DFT results

We ran r2SCAN-D4/SMD//B3LYP-D4 on the aqueous cleavage of the Si-O bond of SiF-O at a bridgehead of the cage Si(OSiH2O)3SiH (a cluster model of SiO2) by F⁻ (3 further explicit waters, etchant at 1 mol/L, associative path) (remark: this method missed its lab check) and found that its ΔG‡(25 °C, largest rise from reactants or any earlier minimum) is 45.2 kJ mol⁻¹ and its log10 of the pseudo-first-order Eyring rate constant per bond in s⁻¹ at 25 °C and 1 mol/L etchant is 4.9. When the Al_Hf-La_Hf complex in HfZrO4 (hafnium zirconium oxide) (space group Pc) (polar orthorhombic phase, Hf and Zr in alternate (001) planes, charge -1, spin 1/2, about C1 symmetry, nucleus: Zr with 7 O at 2.06 to 2.29 Å, 3.55 Å from the atom with the most spin) is calculated with r2SCAN on HSE06 geometries (remark: this charge is never the stable one; the isotropic part lacks core polarization; in a test radical the isotropic part was over 25% off the all-electron value), the b(⁹¹Zr) (axial hf coupling, A∥ = a + 2b) is -0.47 MHz. We ran DFT-HSE06 on the Y_C defect in C (space group Fd-3m) (charge 0, spin 1/2, about Cs symmetry, nucleus: C with 4 C at 1.50 to 1.56 Å, 2.16 Å from the atom with the most spin, mean of 2 alike) and found that its isotropic HFCC for ¹³C is 8.65 MHz, its axial component b of the carbon-13 hyperfine tensor (A∥ = a + 2b) is 1.54 MHz, its Voronoi spin population of the atom is 0.009 electrons, its site-projected net spin of s character (PAW sphere) is 0.001 electrons and its p-orbital spin population in the atom's PAW sphere is 0.004 electrons. We ran DFT-HSE06 on the Mg_Ga-Zn_Ga complex in wurtzite GaN (charge 0, spin 1, about Cs symmetry, nucleus: N with 2 Ga at 1.92 Å, 1 Zn at 2.08 Å and 1 Mg at 2.09 Å, with the most spin) (remark: probably depends on the cell's size) and found that its p-orbital spin population in the atom's PAW sphere is 0.435 electrons. We ran r2SCAN+rVV10 on a regular silicon-silicon bond near the interface of SiO2 with (001) silicon (structural model 2) (1.9 Å into the Si from interface 1, total charge 0, reaction: Si-Si + HCl → Si-Cl + H-Si) (remark: one path at one site in one model; not checked against measurements) and found that its relative energy of the initial state (zero: separated neutral site and HCl gas molecule) is 0.28 eV, its energy at the top of the minimum-energy path relative to the unreacted neutral site and isolated HCl is 1.07 eV and its final-state energy, EFS, with the bare neutral site and HCl in the gas phase as the energy zero is -0.26 eV. When the decomposition of chemisorbed or physisorbed CH2NH to surface-bound CH2N and H on Si/Ti-terminated Ti5Si3(0001) is calculated with RPBE//rev-vdW-DF2 (remark: the program warned about an electronic state), the forward activation barrier from the adsorbed reactant is 0.51 eV and the transition-state energy relative to the gas-phase reactant is -1.29 eV. We ran optB88-vdW on rev-vdW-DF2 geometries on an ordered monolayer of the sulfonic acid C12H26O3S (R-SO3H → RSO3* + ½ H2, R = dodecyl) on unmodified iridium (111) (4.49 molecules per nm², 2 per cell) (remark: not checked against measurements; noisy by about 0.05 eV) and found that its bare-substrate work function is 5.77 eV. When the C vacancy near the interface of an Al2O3 layer on 4H-SiC(0001) (1.4 Å into the 4H-SiC from interface 1, the Si face, (0001), of 4H-SiC against Al2O3, at a site bonded to 4 Si) is calculated with DFT-r2SCAN (remark: one site in one model; the same calculation in HSE06 missed its lab check), the defect effective U parameter centered on charge state -1 is -0.27 eV. We ran LC-ωPBE-D3(BJ)/SMD//B3LYP-D4 on the wet-etch step in which aqueous HF2⁻ breaks the Al-O bond of the Al2O3 cluster model AlCl2(H2O)-OAl(OH)2(H2O) (3 further explicit waters, etchant at 1 mol/L, a path on which the metal first binds the new group) (remark: this method missed its lab check; the change with temperature is unreliable; the metal has fewer neighbors than in many solids, so may react far more easily than its film; the metal may hold too few waters; ωB97M-V's barriers on metals are below measured ones; forms with a further bridge, which can be much lower, were left out) and found that its log10 of the pseudo-first-order Eyring rate constant per bond in s⁻¹ at 80 °C and 1 mol/L etchant is 8.1. When CH3O on Hf/N-terminated HfN(100) is calculated with rev-vdW-DF2, the net adsorbate charge (Bader partitioning of the electron density) is -0.68 e, the ΔΦ_ads at an area of 1.03 nm² per adsorbate is 0.09 eV and the maximum harmonic vibrational wavenumber of the adsorbate is 2927 1/cm. When the AlH2Cl* → AlH2* + Cl* step on Al-terminated D0₂₃-ZrAl3(110) is calculated with r2SCAN+rVV10//rev-vdW-DF2 (remark: the same calculation in rev-vdW-DF2 missed its lab check), the forward activation barrier from the adsorbed reactant is 0.41 eV and the transition-state energy relative to the gas-phase reactant is -1.99 eV. When the ligand transfer Cl* + Hdmae → dmae* + HCl (dmae = 2-dimethylaminoethoxide), which hands dmae to a top Mg atom (originally bonded to 5 Cl) on MgCl2(10-14) (1.56 nm² cell) is calculated with ωB97M-V//r2SCAN+rVV10 (remark: r2SCAN+rVV10 missed its lab check on barriers; a lower path may exist), the activation energy from the adsorbed state is 1.49 eV, the ETS relative to the separated reactants is -0.13 eV and the Ea,rev (from the adsorbed products) is 0.64 eV.